First-principles data

Within rev-vdW-DF2, GeBiSbTe₄ [#160] is found to have a volume per atom of 31.8 Å³ per atom.
A substitutional Li impurity at the Ni site (LiNi) in NiAgCu₂Al₂ [#99] (1 in 4) was studied in DFT-PBE, where its a-axis lattice constant equals 3.048 angstrom, its lattice constant c equals 8.788 angstrom, its mean distance between the dopant and its 10 nearest neighbours equals 2.571 angstrom and its ΔV/V (per-atom volumes) equals 0.690 %.
A substitutional Lu impurity at the Ce site (LuCe) in CeMo₂CSi₂ [#65] (under +1% of biaxial strain in the (110) plane (on the ordered crystal's own axes), 1 in 4) was studied in PET-OMat-S (machine-learned potential), where its substitution energy equals 0.54 eV.
Ca₂CuO₃ (dicalcium cuprate) [#71] was studied in MACE-MPA-0 (machine-learned potential), where its heat of formation equals -2.31 eV atom⁻¹.
The (112̄0) surface plane of CsBiF₆ (caesium hexafluorobismuthate) [#148] (12.4 Å film) was studied in DFT-PBE, where its surface energy σ equals 0.07 J/m2.
ordered W₀.₅Mo₀.₅Al₅ [#149] was studied in DFT-PBEsol, where its electronic density of states near the Fermi level (within about 0.4 eV) equals 0.193 states/eV per atom.
Within DFT-PBEsol, the (0 1 0) surface plane of emplectite CuBiS₂ (3.9 Å film) is found to have a surface energy σ of 0.29 J/m2.
ordered Sn₀.₀₆₂₅Ge₀.₀₆₂₅Si₀.₈₇₅ [#111] was studied in DFT-PBEsol, where its a-axis lattice constant equals 5.515 angstrom and its lattice constant c equals 11.03 angstrom.
Within DFT-PBE, the (1 0 0) surface plane of Na₂La₂Sb₂O [#44] (9.4 Å film) is found to have a calculated lowest direct band-gap energy E_dir of 0.401 eV.
Within DFT-PBE, neutral antisite As on the Ga sublattice (AsGa) in ZB gallium monoarsenide (54-atom cell) is found to have an average outward movement of the atoms coordinating the defect site of 0.098 angstrom and a maximum displacement of a host atom from its unrelaxed position of 0.098 angstrom.
A sheet of B₂CTe [#160] (4 layers) was studied in optB86b-vdW, where its electronic density of states near the Fermi level (within about 0.2 eV) equals 0.243 states/eV per atom.
Within DFT-PBE, a (11-20) film of CdSnSb2 (about 7 Å thick (on the ordered crystal's own axes), with P for the outermost Sb) (remark: doubtful: the k-mesh, or the interpolation on it, may be too coarse) is found to have an electronic density of states near the Fermi level (within about 0.2 eV) of 0.482 states/eV per atom.
The (0 0 1) surface plane of ZrS (zirconium monosulfide) [#129] (10.7 Å film) was studied in DFT (LDA), where its electronic density of states near the Fermi level (within about 0.2 eV) equals 0.594 states/eV per atom.
Within PET-MAD-S 1.6 (machine-learned potential), the (1 0 0) surface plane of Ga₂Al₃PAs₄ [#119] (8.0 Å film) is found to have a surface energy σ of 0.81 J/m2.
The (0 1 0) surface plane of Ti₃MoN₂ [#44] (6.2 Å film) was studied in DFT-PBEsol, where its surface energy σ equals 2.12 J/m2.
ordered Sb₂Se₀.₅Te₂.₅ [#10] was studied in DFT-PBE, where its calculated E_gap (HOMO-LUMO) equals 0.091 eV.